[r2SCAN meta-GGA] ThGaBaN3 in P21/m, no. 11: splitting of the top two valence bands = 0.00 eV
[r2SCAN meta-GGA] ZnPt3 in C2/m, no. 12: Vzz(Zn) = -3.05 ×10²¹ V/m², ηQ(Zn) = 0.51, modulus of the zinc nuclear quadrupole coupling e²Qq/h = 9.01 MHz, highest NQR transition frequency for Zn = 2.58 MHz
[r2SCAN meta-GGA] half-Heusler RuNbSb in F-43m, no. 216: elastic stiffness constant C11 = 282 GPa, elastic stiffness constant C12 = 132 GPa, elastic stiffness constant C44 = 72.0 GPa
[r2SCAN meta-GGA] OsHgCs2F6 in C2/m, no. 12: V/N = 23.0 A^3/atom
[r2SCAN meta-GGA] RuCr2C in R3m, no. 160: ratio of absorption cross-section to particle volume for a small sphere suspended in water at wavelengths of 400 to 700 nm = 7.9 μm²/μm³, ratio of absorption cross-section to particle volume for a small sphere suspended in water at wavelengths of 700 to 1350 nm = 2.4 μm²/μm³
[r2SCAN meta-GGA] SnAl4Pd3La2 in P-4m2, no. 115: nearest-neighbour bond length d(Pd–Al) = 2.46 Å, nearest-neighbour bond length d(Al–Sn) = 2.71 Å, nearest-neighbour bond length d(La–Al) = 3.32 Å
[r2SCAN meta-GGA] Ga3CuP2Se2 in P-4m2, no. 115: density of states effective mass for electrons = 0.14 m_0, effective density of states for electrons at T = 300 K = 1.3e+18 cm^-3, energy difference between the first and second conduction bands = 0.33 eV, hole mass = 0.70 m_0, valence-band density-of-states effective mass = 1.7 m_0, effective DOS Nv (T = 300 K) = 5.7e+19 cm^-3
[r2SCAN+rVV10] Tm2SmRb3S6 in C2/m, no. 12: nearest-neighbour bond length d(Tm–S) = 2.73 Å, nearest-neighbour bond length d(Sm–S) = 2.80 Å, nearest-neighbour bond length d(Rb–S) = 3.25 Å
[r2SCAN meta-GGA] Au7La3Si4 in C2/m, no. 12: hyperbolic window width = 0.00 eV, average interband ε₂ between 800 and 2500 nm = 33
[r2SCAN+U+rVV10] RbNaVI6 in P312: average Bader charge of Rb = 0.83 e, average Bader charge of Na = 0.86 e, average Bader charge of V = 1.52 e, average Bader charge of I = -0.53 e
[r2SCAN meta-GGA] Ag2Cs3HP4O14 in P-1, no. 2: distance to the convex hull = 7 meV per atom, cohesion energy = 4.63 eV/atom, volumetric mass density = 3.91 g cm⁻³
[r2SCAN meta-GGA] Y5S6 in C2/m, no. 12: V/N = 22.9 A^3/atom
[r2SCAN+rVV10] C15H15Cl2N3O4 in P-1: distance to the convex hull = 303 meV per atom, cohesion energy = 4.84 eV/atom, volumetric mass density = 1.56 g cm⁻³
[HSE06 hybrid DFT] Ra2MgMoO6 in Fm-3m: calculated minimum direct energy gap = 3.51 eV, bandgap calculated with spin–orbit coupling (SOC) = 3.43 eV, calculated lowest direct energy gap with spin–orbit effects = 3.52 eV
[r2SCAN+rVV10] VTe5 in Cmcm, no. 63: V spin moment magnitude (with SOC) = 1.63 μB
[r2SCAN+rVV10] C14H11NO2 in P-1: density of states effective mass for electrons = 1.6 m_0, effective density of states for electrons at T = 300 K = 5e+19 cm^-3, energy difference between the first and second conduction bands = 0.15 eV, hole mass = 9.6 m_0, valence-band density-of-states effective mass = 11 m_0, effective DOS Nv (T = 300 K) = 9.3e+20 cm^-3